First-principles data

Crystal	Symmetry	Case	Functional	Remark	Result
SnSiO4	Cmmm	neutral Sn vacancy, under -1.5% of biaxial strain in the (010) plane ({110} on the underlying tetragonal axes), 24-atom cell	PBE+D3(BJ)	doubtful: the moment doesn't fit the electron count, so bands are partly filled on this k-mesh	total spin moment ms of the cell 2.491 Bohr magnetons; maximum spin magnetic moment on a single atom 0.692 Bohr magnetons
ordered Ga0.5Al0.5As (11-20) surface	P3m1, #156	6.0-Å-thick slab	PBE	doubtful: it includes the strain energy of another functional's geometry	γ_surf 0.6 J/m^2
Pb2Rh (101) surface	I4/mcm, #140	11.0-Å-thick slab	r²SCAN	-	avg. NN distance rNN 2.793 Å; slab thickness between the outermost nuclei 9.489 Å; shortest interatomic distance 2.677 Å
MgZnSi2O6	R3	-	HSE06@PBE	-	theoretical widest DOS gap near the Fermi level EF 6.605 eV; theoretical occupied-unoccupied gap 6.605 eV
BaCa2Sb2	P-3m1	(11-20) surface, 10.2 Å film	LDA	-	VBM depth below vacuum 4.0 eV
Al2GaAs2Sb	P3m1, #156	-	PBEsol	-	cell parameter a 4.129 Å; c 10.12 Å
MoW2TiSe4Te3S	Pm, #6	-	PBE+D3(BJ)	-	enthalpy of formation -0.5 eV atom⁻¹
Li2ClF	P4/mmm, #123	-	AM05	-	enthalpy of formation -2.3 eV atom⁻¹
MoTiSi2 (100) surface	Pmn2_1, #31	7.9-Å-thick slab	PBEsol	-	WF 4.4 eV
L12 Pt3Ti (111) surface	Pm-3m, #221	13.5-Å-thick slab	LDA	doubtful: it includes the strain energy of another functional's geometry	γ_surf 2.2 J/m^2
Al9MoNbTaTi4	Pmmm, #47	-	PBE	-	mean density of states in a window of roughly ±0.4 eV centred on EF 0.611 states/eV per atom
AlAg5	P2/m, #10	-	PBE	-	density 8.986 g/cm³; avg. NN distance rNN 2.842 Å; cell parameter a 5.020 Å; b lattice parameter 2.943 Å; c 7.086 Å; β (conventional cell) 91.36 deg